1. VZr3N [C2/m, #12]: PBEsol formation energy per atom -0.69 eV/atom
2. K2NiF4-type MoSr2O4, +1.2% shear, axes [110] and [001]: PBEsol near-Fermi-level density of states (DOS, window half-width ≈ 0.2 eV) 0.359 states/eV per atom, E_strain 0.377 meV per atom, shear stress σs 0.729 GPa
3. AlInNSb [P3m1, #156]: SevenNet-0 (machine-learned potential) average volume per atom 19.9 Å³/atom
4. USn [R-3m], +0.8% uniaxial strain along [0001]: LDA average volume per atom 22.2 Å³/atom
5. ordered Zn0.75Hg0.25Se [Cm, #8]: PBEsol average volume per atom 23.9 Å³/atom
6. AuKSe [P4/nmm, #129]: PBEsol theoretical band gap Eg 0.00 eV
7. LaGdNi4Ga2 [P-6m2], at 12 GPa: r²SCAN near-Fermi-level density of states (DOS, window half-width ≈ 0.2 eV) 0.495 states/eV per atom, spin polarization near EF 2.39 %, largest atomic spin magnetic moment 6.820 μB
8. InCrO4 [P-3m1, #164]: r²SCAN harmonic mean of the directional hole effective masses 1.519 m₀